DFT results

According to r²SCAN+rVV10, a surface Zn atom (bonded to 3 O, and to O of the adsorbate; 0.1 Å above the adsorbate-free surface's top heavy atom) beside intact adsorbed HCOOH on bare wurtzite ZnO(10-10) (coverage 0.75 per nm²) (remark: at best metastable, as a reacted form is lower) has a shortest Zn–O bond of 1.89 Å, a Zn-O bond length (max) of 2.04 Å and a length of the Zn-O bond to the adsorbed species of 1.97 Å.